Calculated properties

We ran r2SCAN+D3(BJ)-ATM on SnAgCuY2 in Pm, No. 6 (remark: doubtful: the cell and its end members may not have kept one structure) and found that its energy of mixing from Y2Cu2Sn and Y2Ag2Sn in the Cmmm structure is 15.00 meV/atom.